Mo2WTa [Imm2], neutral W-on-Mo antisite (WMo) (next to 2 Mo, 4 Ta and 2 W), supercell of 36 atoms
functional: r2SCAN
mean radial displacement of the defect's first coordination shell (positive outward): 0.004 angstrom
max. displacement of host atoms: 0.008 angstrom

Ge3Si [P3m1], N substituting for Si (site 1 of 4), 1 in 12
functional: HSE06
remark: doubtful: it includes the strain energy of another functional's geometry
substitution energy: 2.54 eV

Pt2ZrScLa [F222]
functional: r2SCAN
incompressibility: 110 GPa

Ni3Pd3GeSi5 [P4mm]
functional: r2SCAN
unit-cell parameter a: 3.274 angstrom
c lattice constant: 14.64 angstrom

Ga3Pd2Ca [P6/mmm], neutral Ca self-interstitial (Ca_i), supercell of 36 atoms
functional: r²SCAN+D3(BJ)-ATM
DOS within ~0.4 eV of EF: 0.393 states/eV per atom

WIrO5 [Amm2], neutral Ir-site vacancy (VIr), supercell of 28 atoms
functional: vdW-DF-cx
DOS within ~0.4 eV of EF: 0.266 states/eV per atom

Mg6Ag5Sn [C2/m], neutral Ag vacancy (site 3 of 3), 24-atom cell
functional: r2SCAN
remark: doubtful: the result may have an error that comes from the set-up or the analysis
mean radial displacement of the defect's first coordination shell (positive outward): -0.017 angstrom

MoCuO4 [Cmcm]
functional: LDA
largest local magnetic moment (spin contribution): 0.612 μB

PtTiSr2O6 [I4/m]
functional: HISS
theoretical largest eigenvalue gap in the neighborhood of the Fermi level: 3.449 eV
theoretical gap between the highest occupied and lowest unoccupied levels: 3.449 eV

In2Bi2AgAu3 [Pmmm]
functional: PBEsol
average volume per atom: 21.6 A^3/atom

KFrCl2 [R-3m], (11-20) surface, thickness t = 4.7 Å
functional: HSE06
electron affinity (EA): 1.19 eV

Sr2Pt4Ga3Bi [C222]
functional: MS-PBEl
DOS within ~0.4 eV of EF: 0.436 states/eV per atom

AlGa2N3 [C222_1], (1 1 0) surface, thickness t = 8.5 Å
functional: LDA
ionisation energy: 6.00 eV

In2Pd5Ge [Pbam], (1 0 0) surface, thickness t = 5.6 Å
functional: PET-OMat-S (machine-learned potential)
surface energy per unit area: 0.90 J/m²

Ti2Ge [I4/mmm], Sn substituting for Ge, 1 in 10
functional: PET-OMat-S (machine-learned potential)
substitution energy: 1.06 eV

ordered Ag3Ga0.5Al0.5 [P4/mmm]
functional: vdW-DF-cx
DOS within ~0.4 eV of EF: 0.292 states/eV per atom